tungsten diarsenide (P6₄22), lattice fixed to that of TaAs₂ by PET-OMat-S (machine-learned potential) (remark: without LO-TO splitting) → highest phonon wavenumber at q = 0 (without LO–TO splitting) 203 1/cm
TiCuAl4 (I4/mmm) by EAM (force field) (remark: without LO-TO splitting) → highest phonon wavenumber at q = 0 (without LO–TO splitting) 331 1/cm
Ga₇AlN₅As₃ (P3m1) by SevenNet-0 (machine-learned potential) → formation energy per atom -0.17 eV per atom
yttrium silver zinc silicide (Y₃AgZn₃Si₂) (P6̄2m) by vdW-DF-cx (remark: doubtful: it includes the strain energy of another functional's geometry) → formation energy per atom -0.62 eV per atom
MnFe₂Ni intermetallic (R3̄m) by GGA-PBEsol (remark: doubtful) → volume per atom 10.3 Å³ per atom
BaMgB₂O₅ (C2), +0.5% (100) biaxial strain by GGA-PBEsol → lowest q = 0 optical phonon frequency ν_opt (minus sign if imaginary) 102.6 1/cm
Ti₃S₂Se₄ (P3m1), -1% (0001) biaxial strain by DFT-LDA → volume per atom 18.7 Å³ per atom
ReMo2S3Se2Te (Cm) by vdW-DF3-opt1 → density of states within about 0.4 eV of the Fermi energy 0.507 states/eV per atom
iron rhodium germanide (FeRh₄Ge₃) (P4/mmm) by HSE → net magnetization 0.54 μB per atom
ordered Hg₀.₅Zn₀.₅Se (I4̄2d), under an applied pressure of 4.5 GPa by r²SCAN → lowest q = 0 optical phonon frequency ν_opt (minus sign if imaginary) 18.87 1/cm
NaMgLa2 (Pmm2) by HSE → formation energy per atom 0.09 eV per atom
Sc₃OsRuAu intermetallic (I4/mmm) by GGA-PBEsol → volume per atom 16.8 Å³ per atom
ordered Mg₀.₈Zn₀.₂S (R3̄m) by GGA-PBEsol → Debye characteristic temperature from elastic data 518.3 K
TaZrCN (Pmm2) by r2SCAN+D3(BJ)-ATM+SOC → volume per atom 11.5 Å³ per atom
Cs₂AcLaTeS₃ (Pm), lattice fixed to that of Cs₂AcLaSeS₃ by r²SCAN → lowest q = 0 optical phonon frequency ν_opt (minus sign if imaginary) 39.51 1/cm, ⟨ε_∞⟩ 4.700, static refractive index n(0) averaged over directions 2.168
barium strontium tantalum oxide (Ba₃SrTa₂O₉) (P3̄m1) by MACE-MPA-0 (machine-learned potential) → lowest q = 0 optical phonon frequency ν_opt (minus sign if imaginary) -86.50 1/cm
Nb₃CuAg intermetallic (I4mm) by vdW-DF-cx → density of states within about 0.4 eV of the Fermi energy 0.623 states/eV per atom
GeIBr₂ (C2/m) by r2SCAN+D3(BJ) → formation energy per atom -0.76 eV per atom
barium gallium tungsten oxide (Ba₃Ga₂WO₉) (P3̄m1) by GGA-PBEsol → static refractive index n(0) averaged over directions 2.264, double refraction (n_e − n_o) 0.004
hafnium zirconium tin sulfide (HfZrSnS₆) (R3) by rVV10 (remark: without LO-TO splitting) → highest phonon wavenumber at q = 0 (without LO–TO splitting) 316 1/cm
Sc₄Zr₂In₂ON (I4/mmm) by optB86b-vdW → formation energy per atom -1.33 eV per atom
AgPbAlTe3 (Cm) by HSE (remark: without LO-TO splitting) → highest phonon wavenumber at q = 0 (without LO–TO splitting) 322 1/cm
radium oxide (RaO₂) (C2/m) by r²SCAN → highest zone-center phonon frequency of the computed cell 890.2 1/cm
manganese iron telluride (MnFeTe₂) (P4̄m2) by rVV10 → Voigt-Reuss-Hill Poisson ratio ν_VRH 0.268
gadolinium lutetium cobalt silicide (GdLuCo₂Si₂) (Imma) by r²SCAN → volume per atom 16.9 Å³ per atom
Si2Se3 (R-3m), on the lattice of Ge2Se3 by rVV10 → theoretical electronic band gap 0.00 eV
zinc scandium indium nitride (ZnSc₂InN) (P4/mmm) by rev-vdW-DF2 → density of states within about 0.2 eV of the Fermi energy 0.372 states/eV per atom
Ru3Cu (Pmmm) by r2SCAN+SOC → volume per atom 13.1 Å³ per atom
hafnium zirconium oxide (HfZr₂O₆) (Cm) by DFT-LDA (remark: doubtful: it includes the strain energy of another functional's geometry) → formation energy per atom -3.77 eV per atom
InAl₂AsPSb (C2) by revPBE0 → theoretical electronic band gap 1.89 eV
Pd₂Cd₃ intermetallic (P3̄m1) by HSE (remark: without LO-TO splitting) → highest phonon wavenumber at q = 0 (without LO–TO splitting) 173 1/cm
Nb₅Ni intermetallic (P4/mmm) by SevenNet-l3i5 (machine-learned potential) → bulk modulus B 170 GPa